First-principles data

- amorphous InGaZnO₄ quenched at 270 K/ps, O atom (bonded to 2 In and 2 Zn; 3.14 Å from the defect) at an O vacancy holding two H (charge +2; as one H on metal and a hydroxyl; the missing O was bonded to 3 Zn; nearest metals Zn at 1.8 Å, Zn at 2.2 Å, Zn at 2.5 Å, Zn at 3.2 Å and In at 3.7 Å): r2SCAN (remark: such values missed their lab check; a learned potential made the glass) quadrupole coupling C_Q of ¹⁷O -2.12 MHz, field-gradient asymmetry η 0.51
- glassy In₂O₃, O atom (bonded to 4 In; 3.92 Å from the defect) at interstitial H (charge +1; as a hydroxyl; nearest metals In at 2.5 Å, In at 2.6 Å, In at 2.9 Å, In at 3.1 Å and In at 3.3 Å): r2SCAN (remark: such values missed their lab check; a learned potential made the glass; the structure isn't a minimum in HSE06) quadrupole coupling C_Q of ¹⁷O 2.19 MHz, field-gradient asymmetry η 0.19
- a-In–Ga–Zn–O with cation ratio In:Ga:Zn = 1:2:1, O atom (neighbours Ga at 1.81 Å (which has 4 O), Ga at 1.92 Å (5 O), In at 2.19 Å (6 O); 1.67 Å from the defect) at an O vacancy (charge +2; the missing O was bonded to 3 Ga; nearest metals Ga at 2.0 Å, Ga at 2.1 Å, Ga at 2.2 Å, Zn at 2.7 Å and Zn at 3.1 Å): r2SCAN (remark: such values missed their lab check; a learned potential made the glass) quadrupole coupling C_Q of ¹⁷O 5.67 MHz, field-gradient asymmetry η 0.29
- a-In–Ga–Zn–O with cation ratio In:Ga:Zn = 1:3:2, O atom (bonded to 2 In and 1 Ga; 3.00 Å from the defect) at interstitial H (charge -1; as H on metal; nearest metals Zn at 1.8 Å, In at 1.8 Å, Ga at 2.6 Å, Zn at 2.9 Å and Zn at 3.0 Å): LAK on r2SCAN geometries (remark: such values missed their lab check; a learned potential made the glass; usually not the lowest form at this charge) quadrupole coupling C_Q of ¹⁷O 4.49 MHz
- a-In–Ga–Zn–O with cation ratio In:Ga:Zn = 1:4:1, O atom (bonded to 2 In and 1 Ga; 3.23 Å from the defect) at interstitial H (charge -1; as a hydroxyl; nearest metals Ga at 2.4 Å, Zn at 2.6 Å, In at 2.8 Å, In at 2.9 Å and Ga at 3.2 Å): HSE06 on r2SCAN geometries (remark: such values missed their lab check; a learned potential made the glass; metals trap two of the electrons, and in HSE06 such forms are almost never as stable as charge +1) quadrupole coupling C_Q of ¹⁷O 5.31 MHz
- a-In–Ga–Zn–O with cation ratio In:Ga:Zn = 2:2:1, O atom (bonded to 2 In and 1 Ga at 1.86 to 2.15 Å), defect-free, quenched sample 1: r2SCAN with semicore states (remark: such values missed their lab check; a learned potential made the glass) quadrupole coupling C_Q of ¹⁷O 2.77 MHz
- glassy Ga₂O₃, O atom (bonded to 4 Ga at 1.83 to 2.24 Å), defect-free, quenched sample 3: HSE06 on r2SCAN geometries (remark: such values missed their lab check; a learned potential made the glass) quadrupole coupling C_Q of ¹⁷O -4.31 MHz
- a-In–Ga–Zn–O with cation ratio In:Ga:Zn = 5:1:6, O atom (bonded to 3 In at 2.03 to 2.23 Å), defect-free, quenched sample 2: HSE06 on r2SCAN geometries (remark: such values missed their lab check; a learned potential made the glass) quadrupole coupling C_Q of ¹⁷O 5.67 MHz
- a-In–Ga–Zn–O with cation ratio In:Ga:Zn = 3:1:2, O atom (bonded to 3 In and 1 Zn at 2.06 to 2.17 Å), defect-free, quenched sample 6: HSE06 on r2SCAN geometries (remark: such values missed their lab check; a learned potential made the glass) quadrupole coupling C_Q of ¹⁷O 1.46 MHz
- a-In–Ga–Zn–O with cation ratio In:Ga:Zn = 5:1:3, O atom (bonded to 2 In and 2 Zn; 3.54 Å from the defect) at an O vacancy holding one H (charge -1; as H on metal; the missing O was bonded to 2 In, 1 Ga and 1 Zn; nearest metals In at 1.8 Å, In at 1.9 Å, In at 2.7 Å, In at 3.3 Å and Ga at 3.6 Å): LAK on r2SCAN geometries (remark: such values missed their lab check; a learned potential made the glass; it may ionize in a larger cell; metals trap two of the electrons, and in HSE06 such forms are almost never as stable as charge +1) quadrupole coupling C_Q of ¹⁷O -2.12 MHz
- amorphous In-Zn oxide (In:Zn = 1:5), O atom (bonded to 1 In and 3 Zn; 3.94 Å from the defect) at an O vacancy (charge 0; the missing O was bonded to 3 In; nearest metals In at 1.8 Å, In at 1.9 Å, In at 2.3 Å, Zn at 3.1 Å and Zn at 3.2 Å): HSE06 on r2SCAN geometries (remark: such values missed their lab check; a learned potential made the glass) quadrupole coupling C_Q of ¹⁷O -2.82 MHz
- a-In–Ga–Zn–O with cation ratio In:Ga:Zn = 10:1:1, O atom (bonded to 4 In at 2.09 to 2.45 Å), defect-free, quenched sample 2: r2SCAN (remark: such values missed their lab check; a learned potential made the glass) quadrupole coupling C_Q of ¹⁷O -1.40 MHz, field-gradient asymmetry η 0.72
- amorphous In-Ga-Zn oxide (In:Ga:Zn = 1:1:2), O atom (bonded to 1 In, 1 Ga and 1 Zn; 2.90 Å from the defect) at an O vacancy (charge 0; the missing O was bonded to 1 In and 2 Ga; nearest metals Ga at 1.5 Å, Ga at 1.6 Å, In at 2.3 Å, Zn at 3.1 Å and Ga at 3.4 Å): LAK on r2SCAN geometries (remark: such values missed their lab check; a learned potential made the glass) quadrupole coupling C_Q of ¹⁷O 4.59 MHz
- amorphous Ga-Zn oxide (Ga:Zn = 1:1), O atom (bonded to 3 Ga and 1 Zn; to 2 Ga and 1 Zn without the defect; 3.66 Å from the defect) at an O vacancy holding two H (charge +2; as one H on metal and a hydroxyl; the missing O was bonded to 2 Ga and 2 Zn; nearest metals Ga at 1.8 Å, Zn at 2.6 Å, Zn at 2.9 Å, Ga at 3.0 Å and Zn at 3.1 Å): LAK on r2SCAN geometries (remark: such values missed their lab check; a learned potential made the glass) quadrupole coupling C_Q of ¹⁷O -3.98 MHz
- a-InGaO (In:Ga = 1:1), O atom (bonded to 3 In and 1 Ga; 2.75 Å from the defect) at interstitial H (charge -1; as H on metal; nearest metals Ga at 1.7 Å, Ga at 2.2 Å, In at 2.3 Å, In at 2.9 Å and Ga at 3.1 Å): LAK on r2SCAN geometries (remark: such values missed their lab check; a learned potential made the glass; usually not the lowest form at this charge; includes a lasting rearrangement of the glass) quadrupole coupling C_Q of ¹⁷O -2.63 MHz
- a-InGaO (In:Ga = 3:1), O atom (bonded to 3 In and 1 Ga at 1.85 to 2.34 Å), defect-free, quenched sample 3: r2SCAN with semicore states (remark: such values missed their lab check; a learned potential made the glass) quadrupole coupling C_Q of ¹⁷O 2.69 MHz